CaPb₃I₂Br₆ (C2/m) by r²SCAN+rVV10 → field gradient Vzz (Ca) -0.88 ×10²¹ V/m², field gradient's asymmetry (Ca) 0.56, quadrupole coupling size (Ca) 0.868 MHz, highest NQR line (Ca) 0.180 MHz, field gradient Vzz (I) 25.0 ×10²¹ V/m², field gradient's asymmetry (I) 0.87
Zr₂PdH₂ (I4/mmm) by r²SCAN → bulk modulus 139 GPa
Mn6GeSi (Amm2) by r²SCAN → volume 13 Å³/atom
BaSr2CaZn (P4/mmm) by r²SCAN → unscreened plasma energy of free electrons 2.16 eV, lowest plasmon 3.99 eV, width of clear window above plasmon 0.00 eV, plasmonic quality −ε1/ε2 at 633 nm 0.78, sunlight absorbed by an opaque piece 39 %, daylight through a 10 nm film 53 %
La₄RuIn₂ (P2₁/m) by r²SCAN → volume 31 Å³/atom
PON (Cc) by r²SCAN → theoretical least direct gap 5.92 eV
Y4PdIn3 (P4/mmm) by r²SCAN → formation energy -0.7 eV/atom
V14FeRu (P4/mmm) by r²SCAN → mean spins within spheres (Fe) 1.42 μB